Computed values

Q: What does DFT (PBEsol) give for the (100) surface of Na2TlPS4 (space group I-42m) (14.1 Å film)?
A: The surface energy per unit area is 0.25 J m⁻².

Task: estimate the PBEsol+DMFT result for the (11-20) face of RuCo3Cu (space group R3m, No. 160) (6.3 Å film).
Answer: maximum long-time d-shell magnetic moment in the paramagnetic phase 1.311 Bohr magnetons, highest instantaneous on-site magnetic moment of the d electrons 1.772 Bohr magnetons and quasiparticle mass renormalization 2.664

Task: estimate the hybrid DFT (HSE06) result for a neutral fluorine monovacancy (next to 1 V) in Na2NiVF7 (space group Imma, No. 74) (44-atom cell, from the pure elements) (remark: not the ground state; doubtful: it includes the strain energy of another functional's geometry).
Answer: E_f 5.31 eV

Q: What does BEEF-vdW give for the (110) surface of RuPt (space group P4/nmm) (5.7 Å film) (remark: doubtful)?
A: The N(E) within ~0.2 eV of E_F is 1.117 states/eV per atom.